DFT results

According to PBE, Zn₂Hg₂Se₂TeS [R3m, no. 160] (remark: doubtful: the cell and its end members may not have kept one structure) has a HgZnSeTe–HgZnSeS mixing energy (R3m endmembers as reference) of 17.18 meV per atom.